Computed values

Crystal	Symmetry	System	Theory	Remark	Isotropic ²⁷Al hyperfine coupling a [MHz]	Axial ²⁷Al hyperfine coupling b (A∥ = a + 2b) [MHz]
α-Al2O3	R-3c	C on Al's site next to Zn on Al's site, charge +1, spin 1/2, about C1 symmetry, nucleus: Al with 6 O at 1.86 to 1.96 Å, 1.91 Å from the atom with the most spin	PBEsol on HSE06 geometries	the isotropic part lacks core polarization	-13.7	0.67
2H-aluminium nitride	-	oxygen–sulfur defect pair (ON–SN), charge +1, spin 1/2, about C1 symmetry, nucleus: Al with 2 N at 1.86 to 1.87 Å, 1 O at 1.97 Å and 1 S at 2.28 Å, with the most spin	DFT-HSE06	this charge is never the stable one; the isotropic part lacks core polarization	412	30.3